Simulation summary

Task: estimate the GGA-PBEsol result for a two-dimensional crystal of PbSe (constrained to the SnSe lattice).
Answer: mean distance to the nearest neighbour 2.813 Å, height between the outermost atoms 2.845 Å and mean distance from the Pb site to its 5 nearest neighbours 2.961 Å